DFT results

Compound & Method & Remark & TO phonon at Γ [cm⁻¹] \\
\hline
zircon-type LuVO$_{4}$ & PBEsol & the highest polar mode's & 822 \\